Calculated properties

Formula & Case & Theory & Remark & Transition level above valence band of Ge (+1/0) [eV] & Transition level below conduction band of Ge (+1/0) [eV] & Transition level above valence band of amorphous GeO2 (+1/0) [eV] & Transition level below conduction band of amorphous GeO2 (+1/0) [eV] \\
\hline
a Ge dangling bond (backed by two Ge and one O) near the interface of GeO2 on Ge(001) & 0.8 Å into the Ge from interface 1 & HSE06 & one site in one model; one charge is only metastable; this method failed its lab check on Si and SiC & -0.04 & 0.71 & 3.51 & 1.68 \\